Si(OEt)4 adsorbed on bare Rh(111), associative (non-dissociative) adsorption at 1.01 nm⁻² by r2SCAN+rVV10 → d_min(O_ads-Rh_surf) 2.34 Å, maximum change in C–O bond length upon adsorption 0.026 Å, maximum change in Si–O bond length upon adsorption 0.012 Å